Computed values

LDA predicts that tetragonal MgCu₂ZrC₂ [No. 123] has an average DOS within approximately ±0.4 eV of the Fermi level of 0.484 states/eV per atom.

PBEsol predicts that As(Si) (next to 4 Pd, 2 Pt and 2 Si) in orthorhombic PtPdSi₂ [No. 26] (ε_biaxial = +2.4%, strain plane (010) in the ordered-cell basis, As doping level 12.5%) has an average DOS within approximately ±0.4 eV of the Fermi level of 0.296 states/eV per atom.

vdW-DF-cx predicts that B(N) (next to 3 Hf and 3 Ti) in rhombohedral Hf₂Ti₃CN₄ [No. 166] (x_B = 25%) has an average DOS within approximately ±0.4 eV of the Fermi level of 0.359 states/eV per atom.

r2SCAN predicts that Ag(Pt) (6-fold site) in hexagonal BaPt₅ [No. 191] (x_Ag = 10%) (remark: doubtful: the average over energy may be far from the value at the Fermi level itself, and can even change the other way) has an average DOS within approximately ±0.4 eV of the Fermi level of 0.628 states/eV per atom.

WC predicts that monoclinic Hf₂ZrTiN₄ [No. 10] has an average DOS within approximately ±0.4 eV of the Fermi level of 0.366 states/eV per atom.

LDA predicts that neutral V(Si) in α-tungsten disilicide (27-atom simulation cell) has an average DOS within approximately ±0.4 eV of the Fermi level of 0.331 states/eV per atom.

PBE predicts that neutral Oᵢ in rhombohedral Hf₂Mo₂C₃ [No. 160] (28-atom simulation cell) has an average DOS within approximately ±0.4 eV of the Fermi level of 0.397 states/eV per atom.

LDA gives Au(Hg) in CsCl-type LiHg (1 out of 16) an average DOS within approximately ±0.4 eV of the Fermi level of 0.306 states/eV per atom.